With AM05, we obtain for CoRu$_{2}$Al$_{3}$ (#164) an energy of mixing from RuAl and CoAl in the Pm-3m structure of 1.114 meV/atom.